Calculated properties

crystal & case & theory & remark & result \\
\hline
am-InGaZnO$_{4}$ with a surface OH concentration of 6.9 per nm² & C atom (in C4H13N2OSn; bonded to 3 H and N; C-N 1.48 Å; one of 2 alike) of the adsorbed product of the step O-Sn(NMe2)3* + H2O → O-Sn(NMe2)2(OH)* + HNMe2 (earlier: Sn(NMe2)4 binds at O-H and loses NMe2 as HNMe2), adsorbed at a surface density of 0.86 × 10¹⁴ per cm² & HSE06 ΔSCF on r²SCAN+rVV10 geometries & its lab check passed, but had no case like this; one small patch, and a learned potential made the glass; the surface is metastable, as it has a lower form; the product may have lower forms & core-level C 1s binding energy (from the vacuum level of the adsorbate-free surface, calibrated to one measured line) 290.18 eV \\
bare β-Si3N4(0001) & C atom (in CH3; bonded to 3 H, and to Si of the surface) of reacted SiHMe3 (split into C2H7Si (on N and Si) and CH3 (on Si)), coverage 0.67 per nm² & HSE06 ΔSCF on r²SCAN+rVV10 geometries & its lab check passed, but had no case like this; the surface is metastable, as it has a lower form; other products may be lower & core-level C 1s binding energy (from the vacuum level of the adsorbate-free surface, calibrated to one measured line) 289.25 eV \\
a-Al$_{2}$O$_{3}$ with F coverage of 7.2 nm⁻² & C atom (bonded to 2 C and F; one of 2 alike) of intact adsorbed hexafluorobutadiene, adsorbed at a surface density of 0.90 × 10¹⁴ per cm² & r²SCAN ΔSCF on r²SCAN+rVV10 geometries & its lab check passed, but had no case like this; one small patch, and a learned potential made the glass; the surface is metastable, as it has a lower form & core-level C 1s binding energy (from the vacuum level of the adsorbate-free surface, calibrated to one measured line) 294.36 eV \\
bare Cu(111) & C atom (bonded to 3 H and C; one of 4 alike) of intact adsorbed SiH2(NEt2)2, coverage 0.67 per nm² & RPBE ΔSCF on r²SCAN+rVV10 geometries & its lab check passed, but had no case like this; the hole is probably overscreened in this small cell; a charge-transfer final state, so the main line may lie higher & core-level C 1s binding energy (from the Fermi level, calibrated to one measured line) 285.46 eV \\